First-principles data

A15 Nb₃Sn, -1.6% [001] uniaxial strain / DFT (LDA) / N(E) within ~0.2 eV of E_F 1.349 states/eV per atom